IrNiSi4 (R-3m, no. 166)
functional: r2SCAN meta-GGA
formation enthalpy: -0.44 eV/atom

CdZnGe2As4 (I-4, no. 82)
functional: PET-MAD-S 1.6+D3(BJ) (machine-learned potential)
formation enthalpy: -0.17 eV/atom

ZrPdGe (P2_1/m, no. 11)
functional: r2SCAN meta-GGA
formation enthalpy: -0.95 eV/atom

U3O8 (Cmmm)
functional: GGA-PBEsol
formation enthalpy: -3.14 eV/atom
lab value: U3O8 (orthorhombic, Amm2): formation enthalpy = -3574.8 kJ/mol (298 K)